Calculated properties

When the oxygen-oxygen pair (Oᵢ–Oᵢ) in α-quartz SiO₂ (q = +1, S = 1/2, approximately C2 symmetry) is calculated with PBEsol on HSE06 geometries, the total spin-up minus spin-down population of the O atoms is 0.99 electrons and the total spin-up minus spin-down population of the Si atoms is 0.01 electrons.